[r²SCAN] scandium trialuminide (Al₃Sc) (space group Pm3̄m, #221), L12 structure, in tension along [221], other stresses relaxed: separation of the aluminum–scandium neighbours most extended by the load at 12.5% applied tensile strain = 3.248 Å, separation of the aluminum–scandium neighbours most extended by the load at 15% applied tensile strain = 3.330 Å, separation of the aluminum–scandium neighbours most extended by the load at 17.5% applied tensile strain = 3.409 Å, separation of the aluminum–scandium neighbours most extended by the load at 20% applied tensile strain = 3.494 Å, separation of the aluminum–scandium neighbours most extended by the load at 22.5% applied tensile strain = 3.640 Å